Calculated properties

According to optB88-vdW//rev-vdW-DF2, the reaction Al(Me-amd)(C2H5)2* → Al(Me-amd)(C2H5)* + C2H5* on Al-terminated NiAl(100) (Me-amd: N,N'-dimethylacetamidinate) (remark: the same calculation in rev-vdW-DF2 missed its lab check; a bond is so stretched that an adsorbate may be little more than its pieces) has a forward activation barrier from the adsorbed reactant of 0.53 eV.
At the B3LYP-D4/C-PCM with no outer waters level, the aqueous species GaBr₂(H₂O)₄⁺ (octahedral, spin multiplicity 1) shows a d(O–H) of the most positively charged hydrogen of 0.974 Å, a zero-point vibrational energy (ZPVE) of 266.8 kJ mol⁻¹ and a co-ordination number of the gallium centre of 6.